At the rev-vdW-DF2//r2SCAN+rVV10 level, the reaction SiH3* → SiH2* + H* (decomposition of an adsorbed fragment; the group's H moves to a surface Si atom that is three or more bonds from its site) at the two atoms of one dimer (Si-SiH3 and Si-H) on otherwise clean Si(001) 2×1 surface with one C atom in the nearest equivalent outermost-layer site not bonded to the site (2.36 nm² surface cell) (remark: r2SCAN+rVV10 missed its lab check on barriers; a bare dimer is flat rather than buckled in some state; a lower path may exist; a spin crossing wasn't calculated; a structure isn't fully relaxed; its electronic state is in doubt) shows an activation barrier of 1.04 eV and a reverse barrier of 0.30 eV. At the r2SCAN with HSE06 band edges + a polaron self-interaction correction level, the Zr(Ga) defect in Al3GaP4 (space group P-43m, cubic) (alloy with an ordered atomic arrangement) (remark: this method missed its lab check on levels) shows a zero phonon line (hole capture at charge 0) of 1.63 eV, a relaxation energy (hole capture at charge 0) of 0.12 eV and an emission width at 300 K (hole capture at charge 0) of 0.18 eV. According to TASK, near-interfacial V_O in an amorphous La2O3/SiO2 bilayer, both layers amorphous (layer: amorphous La2O3, distance from interface 1: 2.4 Å, bonded atoms: 3 La) (remark: one site in one model; the same calculation in HSE06 missed its lab check) has an effective correlation energy U (charge 0) of 0.15 eV. According to r2SCAN + T-matrix, the Si(In) defect in zincblende InP (defect charge of +1) (remark: not checked against measurements; the defect's scattering is probably a little low; a charged defect's resonance can depend on the cell's size) has a lowest resonant phonon-scattering frequency (sharp or broad, from the scattering phase shifts) of 3.1 THz. At the r2SCAN ΔSCF level, a Zr atom (bonded to 6 O at 2.08 to 2.40 Å and 1 F at 2.15 Å; bonded to the added F; 2.8 Å into the orthorhombic Hf0.5Zr0.5O2 from the electrode's outer plane that the polarization points towards) at F on O's site (1.1 Å outside the electrode's outer plane that the polarization points towards) in a stack of orthorhombic Hf0.5Zr0.5O2 thin film between (111)-oriented TiN electrodes (remark: atoms' shifts narrowly missed their lab check; one small model of the interface; includes a wider rearrangement of the stack; atoms move off their sites; the stack's own moments are left out; without the defect, a final state screened by an electron from the metal, up to 1 eV under the poorly screened one; a final state screened by an electron from the metal, up to 1 eV under the poorly screened one) shows a core-level Zr 3d binding-energy shift (relative to the same atom without the defect) of -0.10 eV. At the DFT-HSE06 level, Zn on C's site in C (space group Fd-3m) (net spin 3 μB at charge +1 and 2 μB at charge 0) (remark: the spin is unsure; such energies were too low in their lab check) shows a vertical emission energy if radiative (electron capture at charge +1) of 4.15 eV, a vertical photoionization energy (electron release from charge 0) of 4.51 eV, a vertical emission energy if radiative (hole capture at charge 0) of 0.78 eV and a vertical photoionization energy (hole release from charge +1) of 1.15 eV. At the LAK on r2SCAN geometries level, an O atom (bonded to 2 In and 1 Ga at 1.92 to 2.15 Å) in amorphous In-Ga oxide (In:Ga = 2:1) (defect-free, quenched sample 5) (remark: such values missed their lab check; a learned potential made the glass) shows a quadrupole coupling C_Q of ¹⁷O of 3.51 MHz. At the G0W0@ωB97X-D3(BJ)//ωB97X-D3(BJ) level, gaseous Mo(O2CH)3 (name: tris(formato)molybdenum) (remark: not checked against measurements) shows a binding energy of occupied level 1 (counted from the highest, with levels of like energy grouped) of 9.1 eV, a binding energy of occupied level 2 (counted from the highest, with levels of like energy grouped) of 11.9 eV, a binding energy of occupied level 3 (counted from the highest, with levels of like energy grouped) of 12.1 eV, a binding energy of occupied level 4 (counted from the highest, with levels of like energy grouped) of 12.3 eV, a binding energy of occupied level 5 (counted from the highest, with levels of like energy grouped) of 12.6 eV and a binding energy of occupied level 6 (counted from the highest, with levels of like energy grouped) of 12.9 eV.